Co cluster (n = 6) deposited on α-cristobalite SiO2(101) with 4.9 Q³ (single) silanols per nm², lowest-energy non-flat-lying structure
functional: r2SCAN+rVV10
remark: may include a change of the surface itself
shortest Co-Co distance within the cluster: 2.23 Å
shortest distance to a surface O atom: 2.09 Å
net Bader charge on the cluster: 0.11 e
net Hirshfeld spin moment on the cluster: 13.8 μB
adhesion energy against the free cluster frozen in this shape (positive if bound): 1.54 eV

a shorted capacitor of polar (Pca21) ZrO2 (001) between Ti-ended TiN(111) electrodes, 8 cation planes thick, rock-salt TiN strained to fit the film, abrupt single-domain model, polarization counted from cubic fluorite, with 1/2 O removed and 1/2 F added for each outermost cation at its top interface, polarized away from the top interface, planes counted from the interface that the polarization points away from
functional: r2SCAN+rVV10
remark: not checked against measurements
density of states at the Fermi level in cation plane 1: 0.23 per eV per cation
density of states at the Fermi level in cation plane 2: 0.021 per eV per cation
density of states at the Fermi level in cation plane 3: 0.0024 per eV per cation
density of states at the Fermi level in cation plane 4: 0.0018 per eV per cation
density of states at the Fermi level in cation plane 5: 0.0065 per eV per cation
density of states at the Fermi level in cation plane 6: 0.065 per eV per cation

GaAs(110) surface without adsorbates, reaction Te(C2H5)2(g) → TeC2H5* + C2H5* (dissociative adsorption; TeC2H5 goes to the Ga atom and C2H5 to the As atom) at two bonded surface atoms (bare Ga and bare As), surface supercell of 1.35 nm²
functional: r2SCAN+rVV10
remark: not checked against measurements
adsorption energy before reaction (negative if bound): -1.41 eV
reaction energy (from the separated reactants to the product): -1.58 eV

phosphorus interstitial in the subsurface region of Pd(111), 1.7 P atoms/nm², lowest-energy site 2.15–4.3 Å below the surface
functional: rev-vdW-DF2
largest displacement of a host atom: 0.37 Å
strain energy of the host lattice: 1.49 eV